Calculated properties

Within HSE, the boron–magnesium complex (B$_{Ga}$–Mg$_{Ga}$) in zinc-blende gallium(III) arsenide is found to have a binding energy (positive if they attract) (B_Ga(0) + Mg_Ga(-1) → B_Ga–Mg_Ga(-1)) of 0.06 eV.
Within r²SCAN, the gallium–fluorine complex (Ga$_{Zr}$–F$_{i}$) in monoclinic zirconium oxide (remark: the host may rearrange around F_i(0); F_i can rearrange into a lower defect) is found to have a binding energy (positive if they attract) (Ga_Zr(0) + F_i(0) → Ga_Zr–F_i(0)) of 1.87 eV.
Within r²SCAN, the calcium–nitrogen complex (Ca$_{Hf}$–N$_{O}$) in monoclinic hafnium dioxide is found to have a binding energy (positive if they attract) (Ca_Hf(-2) + N_O(+4) → Ca_Hf–N_O(+2)) of 2.66 eV, a binding energy (positive if they attract) (Ca_Hf(-2) + N_O(+2) → Ca_Hf–N_O(0)) of 1.42 eV, a binding energy (positive if they attract) (Ca_Hf(-2) + N_O(0) → Ca_Hf–N_O(-2)) of 0.13 eV and a binding energy (positive if they attract) (Ca_Hf(-2) + N_O(-1) → Ca_Hf–N_O(-3)) of -0.75 eV.
Within HSE, the boron–boron complex (B$_{Si}$–B$_{Si}$) in β-carborundum is found to have a binding energy (positive if they attract) (Fermi level at the valence band's top) of 0.90 eV, a binding energy (positive if they attract) (Fermi level at mid-gap) of -0.46 eV, a binding energy (positive if they attract) (Fermi level at the conduction band's bottom) of -0.54 eV and a binding energy (positive if they attract) (between neutral defects) of 0.90 eV.
Within r²SCAN, the nitrogen–vacancy complex (N$_{O}$–V$_{La}$) in hexagonal lanthanum(III) oxide (remark: the host may rearrange around N_O–v_La(0); the host may rearrange around N_O(+3); N_O(+3) may not be converged) is found to have a binding energy (positive if they attract) (N_O(+3) + v_La(-3) → N_O–v_La(0)) of 2.87 eV.
The arsenic–vacancy complex (As$_{Si}$–V$_{O}$) in alpha-quartz silicon dioxide was studied in HSE, where its binding energy (positive if they attract) (Fermi level at the conduction band's bottom) equals 1.15 eV and its binding energy (positive if they attract) (between neutral defects) equals 2.24 eV.
Within PBE0, S on N's site next to a vacancy of N in BN (F-43m) (remark: S_N–v_N(0) can rearrange into a lower defect; S_N–v_N can rearrange into a lower defect; v_N can rearrange into a lower defect) is found to have a binding energy (positive if they attract) (S_N(+1) + v_N(-1) → S_N–v_N(0)) of 2.29 eV.
Within r²SCAN, the boron–phosphorus complex (B$_{C}$–P$_{C}$) in diamond (carbon) is found to have a binding energy (positive if they attract) (B_C(-1) + P_C(+1) → B_C–P_C(0)) of 0.86 eV.
Within r²SCAN, the aluminum–fluorine complex (Al$_{Si}$–F$_{O}$) in HfSiO$_4$ (hafnium orthosilicate) (I4$_1$/amd, no. 141) is found to have a binding energy (positive if they attract) (Al_Si(-1) + F_O(+1) → Al_Si–F_O(0)) of 1.11 eV.
The calcium–hafnium complex (Ca$_{Al}$–Hf$_{Al}$) in wurtzite aluminium nitride (P6$_3$mc, no. 186) was studied in HSE, where its binding energy (positive if they attract) (Fermi level at the valence band's top) equals -0.09 eV, its binding energy (positive if they attract) (Fermi level at mid-gap) equals 0.61 eV, its binding energy (positive if they attract) (Fermi level at the conduction band's bottom) equals 0.06 eV and its binding energy (positive if they attract) (between neutral defects) equals 4.52 eV.
Within r²SCAN, the yttrium–hydrogen complex (Y$_{Zr}$–H$_{i}$) in HfZrO$_4$ (hafnium zirconate) (Pc, no. 7) (ordered arrangement of the alloy atoms) is found to have a binding energy (positive if they attract) (Y_Zr(0) + H_i(+1) → Y_Zr–H_i(+1)) of 0.08 eV, a binding energy (positive if they attract) (Y_Zr(-1) + H_i(+1) → Y_Zr–H_i(0)) of 0.20 eV and a binding energy (positive if they attract) (Y_Zr(-1) + H_i(-1) → Y_Zr–H_i(-2)) of 0.17 eV.
Within PBE0, the nitrogen–vacancy complex (N$_{O}$–V$_{Al}$) in theta-aluminium oxide (C2/m, no. 12) (remark: N_O–v_Al can rearrange into a lower defect) is found to have a binding energy (positive if they attract) (N_O(+1) + v_Al(0) → N_O–v_Al(+1)) of 4.46 eV, a binding energy (positive if they attract) (N_O(+1) + v_Al(-1) → N_O–v_Al(0)) of 3.18 eV and a binding energy (positive if they attract) (N_O(0) + v_Al(-2) → N_O–v_Al(-2)) of 1.04 eV.
Within HSE, the nitrogen–sulfur complex (N$_{O}$–S$_{O}$) in monoclinic gallia (remark: N_O–S_O(+5) may not be converged; the host may rearrange around N_O–S_O(+5); S_O(+4) may not be converged; the host may rearrange around S_O(+4)) is found to have a binding energy (positive if they attract) (Fermi level at the host's own trapped hole's level) of -1.59 eV.
Within HSE, the platinum–sulfur complex (Pt$_{Si}$–S$_{Si}$) in diamond cubic elemental silicon (Fd$\bar{3}$m, no. 227) is found to have a binding energy (positive if they attract) (Fermi level at the valence band's top) of 0.84 eV, a binding energy (positive if they attract) (Fermi level at mid-gap) of 1.53 eV, a binding energy (positive if they attract) (Fermi level at the conduction band's bottom) of 1.68 eV and a binding energy (positive if they attract) (between neutral defects) of 1.75 eV.
Within PBE0, N on O's site next to N on O's site in wurtzite ZnO (P63mc) (remark: the host may rearrange around N_O–N_O(+3); the host may rearrange around N_O(+3)) is found to have a binding energy (positive if they attract) (N_O(0) + N_O(+3) → N_O–N_O(+3)) of 3.75 eV.
The nitrogen–tantalum complex (N$_{O}$–Ta$_{Sn}$) in rutile stannic oxide was studied in PBE0 (remark: N_O–Ta_Sn(+6) may not be converged; the host may rearrange around N_O–Ta_Sn(+6); N_O(+5) can rearrange into a lower defect; N_O(+5) may not be converged; the host may rearrange around N_O(+5)), where its binding energy (positive if they attract) (N_O(+5) + Ta_Sn(+1) → N_O–Ta_Sn(+6)) equals -0.51 eV.